Calculated properties

| Formula | Space group | Case | Method | Remark | Vacuum work function [eV] |
|---|---|---|---|---|---|
| TaSSe | - | As substituting for S in a sheet, 1 in 12 | LDA | - | 5.9 |
| Rb2CoF4 | I4/mmm, #139 | (001) surface, 6.8 Å film | BLYP | - | 2.0 |
| WPd2 | Immm, #71 | (100) surface, 6.9 Å film | PBEsol | - | 4.8 |
| VNiGa | P-6m2, #187 | (11-20) surface, 10.1 Å film | PBEsol | - | 4.8 |
| TiNb3CN3 | R3m, #160 | (11-20) surface, 6.2 Å film | r2SCAN | - | 3.5 |
| Sc3HfCu2 | P4mm, #99 | (110) surface, 4.5 Å film | r2SCAN | doubtful | 3.4 |
| Ni2AgIn2 | - | (0001) film, about 10 Å thick (on the ordered crystal's own axes), with Pd for the outermost In | HSE06 | - | 4.1 |
| Ni3In | I4/mmm | (100) surface, 3.8 Å film | PBEsol+SOC | - | 4.6 |
| TiVO3 | P21/m, #11 | (100) surface, 9.1 Å film | PBEsol | doubtful | 4.5 |
| Hf6CN2 | P-31m | (11-20) surface, 11.1 Å film | HISS | - | 3.3 |
| MnAl6Si2 | P-62m, #189 | (10-10) surface, 5.9 Å film | LDA | - | 4.3 |
| RhCo2Ni | P3m1, #156 | (11-20) surface, 7.7 Å film | r2SCAN | - | 4.4 |
| V2MoAu | P4/nmm, #129 | (001) surface, 12.3 Å film | r2SCAN | - | 4.9 |
| HfNb2Te6 | C2/m | sheet, 2 layers | HSE06+D3(BJ) | - | 5.0 |
| LaSc2Rh9 | C2/m | (100) surface, 4.2 Å film | vdW-DF3-opt2 | - | 4.7 |
| HfVS2Se2 | - | sheet | PBEsol | - | 5.5 |
| Mg2Pd2Ga3 | C2/m, #12 | (001) surface, 12.4 Å film | r2SCAN | - | 4.2 |
| zircon-type praseodymium chromate(V) | - | (110) surface, 5.1 Å film | SOGGA | - | 4.6 |
| TaCu5 | P4/mmm, #123 | (101) surface, 5.2 Å film | r2SCAN+SOC | - | 4.6 |
| TaMo5 | P-3m1, #164 | (11-20) surface, 8.9 Å film | PBEsol | - | 4.7 |
| TaFeSi | Pnma | (100) surface, 9.2 Å film | r2SCAN | - | 4.8 |
| Ru3RhAl4 | I4/mmm | (100) surface, 8.4 Å film | HSE06 | - | 4.8 |
| Ir5InGa4 | P4/mmm | (101) surface, 11.8 Å film | LDA | - | 4.4 |
| Zr3Ga3Al | - | (100) film, about 10 Å thick (on the ordered crystal's own axes), with Ge for the outermost Al | r2SCAN | - | 3.7 |